Simulation summary

gas-phase dissociation BMe2(NMe3) → BMe2 + NMe3 / r²SCAN-D4//ωB97X-D3(BJ) (remark: not checked against measurements) / D_0 1.03 eV